Calculated properties

formula & symmetry & functional & calculated smallest valence-to-conduction band separation at the same k-point [eV] \\
\hline
PbMo$_6$O$_{12}$ & R$\bar{3}$, No. 148 & HSE06 & 1.81 \\
HgZnAsI & Pna21 & HSE06 & 2.71 \\